Computed values

[PBEsol+SOC] LaPt2Cu2 (space group P4/mmm): density of states within about 0.2 eV of the Fermi energy = 0.422 states/eV per atom